{"formula": "Ba8PtAu4", "sg": "R-3m", "xc": "r2SCAN", "elastic constant (C11) [GPa]": 29.8, "elastic constant (C12) [GPa]": 12.8, "elastic constant (C13) [GPa]": 12.8, "elastic constant (C33) [GPa]": 28.0, "elastic constant (C44) [GPa]": 9.8, "elastic constant (C14) [GPa]": -0.9}
{"formula": "orthorhombic AlMoV2", "sg": "Ama2", "xc": "r2SCAN", "elastic constant (C11) [GPa]": 326, "elastic constant (C12) [GPa]": 127, "elastic constant (C13) [GPa]": 105, "elastic constant (C22) [GPa]": 280, "elastic constant (C23) [GPa]": 173, "elastic constant (C33) [GPa]": 277}
{"formula": "Zr3Ni4Bi4", "sg": "I-42m", "xc": "r2SCAN", "elastic constant (C11) [GPa]": 193, "elastic constant (C12) [GPa]": 62.0, "elastic constant (C13) [GPa]": 60.6, "elastic constant (C33) [GPa]": 186, "elastic constant (C44) [GPa]": 52.5, "elastic constant (C66) [GPa]": 57.3}
{"formula": "Ca2PdCu", "sg": "P21/m", "xc": "r2SCAN", "elastic constant (C44) [GPa]": 28.8, "elastic constant (C55) [GPa]": 21.2, "elastic constant (C66) [GPa]": 29.4, "elastic constant (C15) [GPa]": -1.2, "elastic constant (C25) [GPa]": 1.0, "elastic constant (C35) [GPa]": 3.1}
{"formula": "trigonal Al2Ge2Sr", "sg": "P-3m1", "xc": "r2SCAN", "elastic constant (C11) [GPa]": 137, "elastic constant (C12) [GPa]": 30.2, "elastic constant (C13) [GPa]": 26.0, "elastic constant (C33) [GPa]": 113, "elastic constant (C44) [GPa]": 38.9, "elastic constant (C14) [GPa]": 9.6}
{"formula": "BaAlSbSe4", "sg": "P21/m", "xc": "r²SCAN+rVV10", "elastic constant (C11) [GPa]": 26.3, "elastic constant (C12) [GPa]": 8.5, "elastic constant (C13) [GPa]": 19.3, "elastic constant (C22) [GPa]": 67.9, "elastic constant (C23) [GPa]": 9.8, "elastic constant (C33) [GPa]": 51.2}
{"formula": "monoclinic CdMgTe2", "sg": "Cm", "xc": "r²SCAN+rVV10", "elastic constant (C46) [GPa]": 4.2}
{"formula": "orthorhombic BaNi2Sn", "sg": "Pmmn", "xc": "r2SCAN", "elastic constant (C44) [GPa]": 9.9, "elastic constant (C55) [GPa]": 17.1, "elastic constant (C66) [GPa]": 28.2}
{"formula": "triclinic C14H22CoN4O10", "sg": "P-1", "xc": "r²SCAN+rVV10", "elastic constant (C44) [GPa]": 11.5, "elastic constant (C55) [GPa]": 6.5, "elastic constant (C66) [GPa]": 6.6, "elastic constant (C14) [GPa]": -0.5, "elastic constant (C15) [GPa]": -0.9, "elastic constant (C16) [GPa]": -0.5}
{"formula": "tetragonal As2Pd2Sr", "sg": "I4/mmm", "xc": "r2SCAN", "elastic constant (C11) [GPa]": 152, "elastic constant (C12) [GPa]": 43.4, "elastic constant (C13) [GPa]": 70.7, "elastic constant (C33) [GPa]": 137, "elastic constant (C44) [GPa]": 43.2, "elastic constant (C66) [GPa]": 23.8}
{"formula": "rhombohedral O3PtZn", "sg": "R-3", "xc": "r2SCAN", "elastic constant (C15) [GPa]": -28.6}
{"formula": "triclinic AgCo2F12", "sg": "P-1", "xc": "r²SCAN+U+rVV10", "elastic constant (C45) [GPa]": -3.9, "elastic constant (C46) [GPa]": 2.1, "elastic constant (C56) [GPa]": -6.0}